[PBEsol on r2SCAN geometries] cubic ScAl (No. 221), vacancy-assisted Hf migration, on the Sc sublattice, in a pair with one Sc vacancy (remark: not checked against measurements; the whole cell distorts, so it may depend on the cell's size; activation energies built on it missed their lab check): activation energy for migration in three dimensions = 1.84 eV, peak energy of the highest impurity–vacancy exchange step, measured from the most strongly bound impurity–vacancy pair = 1.84 eV
[HSE06] In substituting for Hf near the a-HfO2/a-In3GaZn2O8 interface, 0.0 Å deep in the a-In3GaZn2O8 layer measured from interface 1, bonded to 6 O (remark: one site in one model; a metastable level; the glass itself may hold the carrier; involves a charge at which the stack's own anions bond to each other; this method missed its lab check; includes rebonding): mass-weighted atomic displacement on charge capture or emission, ΔQ (+1/0) = 5.4 amu^½ Å
[DD-r2SCAN] HfZrO4 (No. 7), C–Mg defect pair (C_{O}–Mg_{Hf}), alloy with ordered site occupancies, energetically preferred defect structure taken separately for each charge (remark: not checked against measurements): relaxation volume (charge state -1, electron reservoir at the VBM) = 5.7 Å3, relaxation volume ΔV_rel of the -1 charge state, Fermi energy at the conduction band edge = 3.6 Å3
[HSE06] AlN, Ge–Y defect pair (Ge_{Al}–Y_{Al}), charge 0, spin 1/2, about C1 symmetry, nucleus: N with 3 Al at 1.87 to 1.92 Å and 1 Ge at 1.95 Å, 1.95 Å from the atom with the most spin (remark: this charge is never the stable one): isotropic ¹⁴N hfcc = 62.8 MHz, dipolar hyperfine coupling T of ¹⁴N (A∥ = A_iso + 2T) = 5.58 MHz, ¹⁴N nuclear quadrupole coupling constant = 1.63 MHz, EFG asymmetry parameter η = 0.22, net unpaired spin inside the atomic Voronoi polyhedron = 0.126 electrons, local s-channel spin population (PAW-sphere projection) = 0.021 electrons